Calculated properties

Calculations on a surface O atom (bonded to 2 Hf, and to Ta of the adsorbate; 0.2 Å below the adsorbate-free surface's top heavy atom) beside the adsorbed product of the step O-H* + Ta(NMe2)5 → O-Ta(NMe2)4* + HNMe2 on HfO2(001) (monoclinic, hydroxylated, bridging OH at 7.6 nm⁻²) (surface coverage 0.95 nm⁻²) with r²SCAN+rVV10 (remark: the product may have lower forms) yield a min. O-Hf bond distance of 2.09 Å, a distance from O to its farthest bonded Hf neighbor of 2.16 Å and an oxygen–tantalum bond distance to the adsorbate of 2.07 Å.